## PtRh2(0001) (space group No. 164), 6.6 Å film
PBEsol+DMFT results
maximum PM-phase persistent d-shell moment: 0.292 μ_B
largest instantaneous d-shell magnetic moment: 1.343 μ_B
ratio of the quasiparticle effective mass to the band mass: 1.303

## Cu2HgSnS2Se2 (space group C2), Br substituting for S, 1 in 8
DFT-PBEsol results
substitution energy E_sub: 0.40 eV